Simulation summary

Formula; Symmetry; System; Theory; Result
CsPbFBr₂; P4/mmm; -1.5% uniaxial strain parallel to [110]; DFT (LDA); me* 0.20 m_e
Zn₃SSe₂; I4̄m2; -; DFT-PBEsol; mean atomic volume 21.3 Å^3/atom